First-principles data

Formula & System & Theory & Remark & Result \\
\hline
the reaction H2O* → OH* + H* on Mo(321) precovered with 3.6 N(CH3)2 per nm² & 1.11 nm² cell & harmonic transition-state theory on RPBE//rev-vdW-DF2 & any barrier to entering the layer is left out & log10 of the probability of reaction per impinging gas molecule at 300 °C, provided the layer does not block it -6.5 \\
the reaction SiHCl3* → SiHCl2* + Cl* on Si-terminated C54-TiSi2(111) precovered with 8.8 CH3 per nm² & 1.36 nm² cell & harmonic transition-state theory on RPBE//rev-vdW-DF2 & the surface itself rearranges; the layer rearranges into a higher form than its reference, and a lower one may exist; may include a further rebuilding of the surface; a lower path may have been missed; may be too fast, as any rise to the separated fragments isn't counted & log10 of the probability of reaction per impinging gas molecule at 300 °C, provided the layer does not block it -33.1 \\
dissociation of adsorbed H$_2$O into adsorbed OH and H on Ru(10-15) with 1.8 preadsorbed Cp ligands per nm² & lateral cell area: 1.69 nm² & harmonic transition-state theory on r2SCAN+rVV10//rev-vdW-DF2 & the same calculation in rev-vdW-DF2 missed its lab check on clean surfaces' barriers; any barrier to entering the layer is left out & log10 of the probability of reaction per impinging gas molecule at 300 °C, provided the layer does not block it -0.8 \\
HCOOH* → HCO* + OH* on PF$_3$/Ir(111) (PF$_3$ precoverage = 2.9 nm⁻²) & lateral cell area: 1.03 nm² & harmonic transition-state theory on RPBE//rev-vdW-DF2 & any barrier to entering the layer is left out & log10 of the probability of reaction per impinging gas molecule at 300 °C, provided the layer does not block it -12.0 \\
cleavage of SiHCl$_3$* into SiCl$_3$* + H* on a CoSi$_2$(111) slab terminated by Si and pre-covered by 1.3 diisopropylacetamidinate per nm² & 1.49 nm² cell, iPr-amd: N,N'-diisopropylacetamidinate & harmonic transition-state theory on RPBE//rev-vdW-DF2 & may be too fast, as any rise to the separated fragments isn't counted & log10 of the probability of reaction per impinging gas molecule at 300 °C, provided the layer does not block it -21.1 \\
the reaction RuCl2(CO)3* → RuCl2(CO)2* + CO* on Al-terminated RuAl(100) precovered with 14.9 Al per nm² & 1.07 nm² cell & harmonic transition-state theory on RPBE//rev-vdW-DF2 & the layer is metastable; only an estimate, as no saddle converged; may be too fast, as any rise to the separated fragments isn't counted; further bonds break past the saddle & log10 of the reaction probability per gas-surface collision at 300 °C 0.0 \\
reaction Rh(MeCp)(chd)* → Rh(chd)* + (MeCp)* on Rh(211) precovered with 7.9 O per nm² & 1.78 nm² cell, chd: 1,3-cyclohexadiene & harmonic transition-state theory on RPBE//rev-vdW-DF2 & the layer rearranges into a higher form than its reference, and a lower one may exist; may be too fast, as any rise to the separated fragments isn't counted & log10 of the probability of reaction per impinging gas molecule at 300 °C, provided the layer does not block it -23.3 \\
the reaction AlH3(N(CH3)3)* → AlH2(N(CH3)3)* + H* on Al/Sc-terminated Al3Sc(111) precovered with 3.4 N(CH3)2 per nm² & 1.16 nm² cell & harmonic transition-state theory on optB88-vdW//rev-vdW-DF2 & the same calculation in rev-vdW-DF2 missed its lab check on clean surfaces' barriers; the layer rearranges into a higher form than its reference, and a lower one may exist; may be too fast, as any rise to the separated fragments isn't counted & log10 of the probability of reaction per impinging gas molecule at 300 °C, provided the layer does not block it -0.7 \\
reaction SiH$_3$CH$_3$* → SiH$_2$CH$_3$* + H* on Si-terminated tetragonal MoSi$_2$(112) precovered with 6.5 CH$_3$ per nm² & lateral cell area: 1.24 nm² & harmonic transition-state theory on RPBE//rev-vdW-DF2 & the layer has a lower arrangement that the search missed; the barrier may be far too high, as the path may not begin at the reactant's lowest pose; the surface itself rearranges; counts from the reactant's rearranged layer; the top may be too high, as its layer is in a higher form than the reactant's; may include a further rebuilding of the surface; the barrier may be far too high, as the top wasn't joined to the reactant; no saddle, as the path falls straight to the products & log10 of the probability of reaction per impinging gas molecule at 300 °C, provided the layer does not block it -19.4 \\
the reaction AlCl2F* → AlCl2* + F* on Al/Ir-terminated IrAl(110) precovered with 11.7 F per nm² & 1.02 nm² cell & harmonic transition-state theory on RPBE//rev-vdW-DF2 & the layer has a lower arrangement that the search missed; the surface itself rearranges; the layer rearranges into a higher form than its reference, and a lower one may exist; may include a further rebuilding of the surface; any barrier to entering the layer is left out; only an estimate, as no saddle converged; may be too fast, as any rise to the separated fragments isn't counted & log10 of the probability of reaction per impinging gas molecule at 300 °C, provided the layer does not block it -15.9 \\
SiH$_4$(a) → SiH$_3$(a) + H(a) on Si-terminated TaSi$_2$(10-12) predosed to a coverage of 9.2 Cl atoms/nm² & lateral cell area: 1.53 nm² & harmonic transition-state theory on r2SCAN+rVV10//rev-vdW-DF2 & the same calculation in rev-vdW-DF2 missed its lab check on clean surfaces' barriers; the layer has a lower arrangement that the search missed; the surface itself rearranges; the layer rearranges into a higher form than its reference, and a lower one may exist; may include a further rebuilding of the surface; the layer is metastable & log10 of the probability of reaction per impinging gas molecule at 300 °C, provided the layer does not block it -10.1 \\
formation of AlH$_2$* and Me-amd* from AlH$_2$(Me-amd)* on the RhAl(110) surface terminated by aluminum and rhodium & Me-amd: N,N'-dimethylacetamidinate & harmonic transition-state theory on RPBE//rev-vdW-DF2 & only an estimate, as no saddle converged; further bonds break past the saddle & log10 of the reaction probability per gas-surface collision at 300 °C -1.6 \\
dissociation of adsorbed SiH$_3$Cl into adsorbed SiH$_3$ and adsorbed Cl on the Si-terminated (10-12) surface of NbSi$_2$ precovered with 9.1 Cl per nm² & lateral cell area: 1.53 nm² & harmonic transition-state theory on r2SCAN+rVV10//rev-vdW-DF2 & the same calculation in rev-vdW-DF2 missed its lab check on clean surfaces' barriers; the layer has a lower arrangement that the search missed; the barrier may be too high, as the path starts above the reactants' lowest state; the surface itself rearranges; counts from the reactant's rearranged layer; the top may be too high, as its layer is in a higher form than the reactant's; the search may have missed a lower arrangement of the layer; may include a further rebuilding of the surface & log10 of the probability of reaction per impinging gas molecule at 300 °C, provided the layer does not block it -27.4 \\
dissociation of adsorbed SiCl$_4$ into adsorbed SiCl$_3$ and adsorbed Cl on the Si-terminated (111) surface of NiSi$_2$ precovered with 8.7 Cl per nm² & lateral cell area: 1.15 nm² & harmonic transition-state theory on optB88-vdW//rev-vdW-DF2 & the same calculation in rev-vdW-DF2 missed its lab check on clean surfaces' barriers; the barrier may be too high, as the path starts above the reactants' lowest state; the surface itself rearranges; the layer rearranges into a higher form than its reference, and a lower one may exist; the barrier may be too low, as DFT didn't follow the whole path; may be too fast, as any rise to the separated fragments isn't counted & log10 of the probability of reaction per impinging gas molecule at 300 °C, provided the layer does not block it -24.5 \\
reaction SiHCl3* → SiHCl2* + Cl* on Ni-terminated δ-Ni2Si(100) (axes b < a < c) precovered with 5.7 Cl per nm² & lateral cell area: 1.05 nm² & harmonic transition-state theory on RPBE//rev-vdW-DF2 & the barrier may be too high, as the path starts above the reactants' lowest state & log10 of the probability of reaction per impinging gas molecule at 300 °C, provided the layer does not block it -17.3 \\
reaction Cu(hfac)(cod)* → Cu(CF3C(O)CC(CF3)O)(cod)* + H* on Al-terminated θ-CuAl2(001) precovered with 13.7 H per nm² & 1.83 nm² cell, cod: 1,5-cyclooctadiene, hfac: hexafluoroacetylacetonate & harmonic transition-state theory on optB88-vdW//rev-vdW-DF2 & the same calculation in rev-vdW-DF2 missed its lab check on clean surfaces' barriers; the surface itself rearranges; the layer rearranges into a higher form than its reference, and a lower one may exist; may include a further rebuilding of the surface; may be too fast, as any rise to the separated fragments isn't counted & log10 of the probability of reaction per impinging gas molecule at 300 °C, provided the layer does not block it -1.6 \\